Simulation summary

HSE06 predicts that Li₃CuF₆ in R3̄ (remark: with a line 96% as strong at 319 cm⁻¹) has a ν (strongest IR line, HSE06) of 494 cm-1. HSE06 predicts that CuMg₇O₈ in P4/mmm (remark: with a line 88% as strong at 397 cm⁻¹) has a ν (strongest IR line, HSE06) of 425 cm-1.